First-principles data

According to HISS + transition-state theory with a kT/h prefactor, a three-coordinate Ge site (all three neighbors Si) close to the interface in SiO2-covered unstrained Si0.75Ge0.25(001) (0.5 Å into the Si0.75Ge0.25 from interface 2, total charge 0, reaction: Ge• + HF → Ge-F + H) (remark: one path at one site in one model; not checked against measurements) has a log10 k_f (k_f in s⁻¹, ZPE-corrected) at 125 °C of -11.8, a log10 k_f (k_f in s⁻¹, ZPE-corrected) at 400 °C of -1.4, a common logarithm of the zero-point-corrected back-reaction rate in s⁻¹ at 125 °C of 4.8 and a common logarithm of the zero-point-corrected back-reaction rate in s⁻¹ at 400 °C of 8.3.